How well do first-principles methods describe half-Heusler YbPtSb?

Lattice constant a
- calculated, r2SCAN: 6.572 Å
- lab: 6.47 Å (half-Heusler MgAgAs type, X-ray diffraction)
- lab: 6.462 Å (half-Heusler MgAgAs type, single crystal, X-ray diffraction)